Simulation summary

r²SCAN with spin–orbit coupling run on Co2FeAl (P4/mmm) finished: magnetocrystalline anisotropy constant = 0.13 MJ/m³, MAE = 0.013 meV per magnetic atom, magnetic anisotropy field HK = 0.25 T, magnetic hardness parameter κ = 0.31, theoretical maximum energy product = 213 kJ/m³
r²SCAN with spin–orbit coupling run on AuCrTe2 (R-3m, #166) finished: magnetocrystalline anisotropy constant = 0.64 MJ/m³, MAE = 0.45 meV per magnetic atom
r²SCAN with spin–orbit coupling run on HfFePt2 (I4/mmm, #139) finished: magnetocrystalline anisotropy constant = -3.17 MJ/m³, MAE = -1.2 meV per magnetic atom
r²SCAN with spin–orbit coupling run on Mg2CrPt9 (P4/mmm, #123) finished: magnetocrystalline anisotropy constant = 1.31 MJ/m³, MAE = 1.5 meV per magnetic atom
r²SCAN with spin–orbit coupling run on Ti2CoIr2AgAl2 (P-4m2, #115) finished: magnetocrystalline anisotropy constant = -0.91 MJ/m³, MAE = -0.66 meV per magnetic atom
r²SCAN with spin–orbit coupling run on ScFe4Si2 (Pnnm, #58) finished: magnetocrystalline anisotropy constant = 0.32 MJ/m³, MAE = 0.047 meV per magnetic atom
r²SCAN with spin–orbit coupling run on Y2TiVO6 (P2_1/c, #14) finished: magnetocrystalline anisotropy constant = 0.018 MJ/m³, MAE = 0.013 meV per magnetic atom
r²SCAN with spin–orbit coupling run on CuRhVS4 (Imma) finished: magnetocrystalline anisotropy constant = 0.064 MJ/m³, MAE = 0.047 meV per magnetic atom
r²SCAN with spin–orbit coupling run on NaGdSe2 (R-3m, #166) finished: magnetocrystalline anisotropy constant = 0.10 MJ/m³, MAE = 0.064 meV per magnetic atom
r²SCAN with spin–orbit coupling run on Cu4NiSe4 (I-42m, #121) finished: magnetocrystalline anisotropy constant = 0.034 MJ/m³, MAE = 0.035 meV per magnetic atom
r²SCAN with spin–orbit coupling run on NaSrCrH6 (F-43m, #216) finished: magnetocrystalline anisotropy constant = -0.016 MJ/m³, MAE = -0.011 meV per magnetic atom
r²SCAN with spin–orbit coupling run on FeClF6 (P2_1, #4) finished: magnetocrystalline anisotropy constant = 0.015 MJ/m³
r²SCAN with spin–orbit coupling run on Nb4FeRu5 (C2/m, #12) finished: magnetocrystalline anisotropy constant = 0.21 MJ/m³, MAE = 0.20 meV per magnetic atom
r²SCAN with spin–orbit coupling run on Ni2Pd5Pt2 (C2/m, #12) finished: magnetocrystalline anisotropy constant = 1.42 MJ/m³, MAE = 0.57 meV per magnetic atom, magnetic anisotropy field HK = 9.0 T, magnetic hardness parameter κ = 3.38, theoretical maximum energy product = 31 kJ/m³
r²SCAN with spin–orbit coupling run on CuCrHfSe4 (Imma, #74) finished: magnetocrystalline anisotropy constant = 0.0069 MJ/m³, MAE = 0.0066 meV per magnetic atom
r²SCAN with spin–orbit coupling run on MoCoZn2 (P4mm, #99) finished: magnetocrystalline anisotropy constant = 0.036 MJ/m³, MAE = 0.012 meV per magnetic atom